TiAl3 in I4/mmm, dilute Ru solute
functional: r2SCAN
remark: it replaces Ti
solution energy E_sol at solute saturation: 0.96 eV
volume difference relative to the pure host: -6.5 Å³ per solute atom
μ_solute: 0.3 μB